Task: estimate the optB88-vdW//r2SCAN+rVV10 result for the reaction N-H* + HfCl4 → N-HfCl3* + HCl at a full inhibitor layer of 1,2-ethanedithiol (bound by ethanedithiol + NH2* → C2H5S2* + NH3; 3.4 per nm²), less one molecule per cell, on a-Si3N4 with 4.3 NH2/nm² and 4.3 NH/nm² (1.16 nm² surface unit cell) (remark: not checked against measurements; a lower path may exist; an unconfirmed saddle; its edge-sharing tetrahedra may be unusually reactive; one patch of a glass that a learned potential made; the reference layer relaxed to a lower form; the slab has a lower form).
Answer: apparent activation energy relative to the separated reactants 0.27 eV, energy barrier with respect to the adsorbed state 1.52 eV and ΔE_TS, inhibited minus uninhibited surface, each at its best site 1.50 eV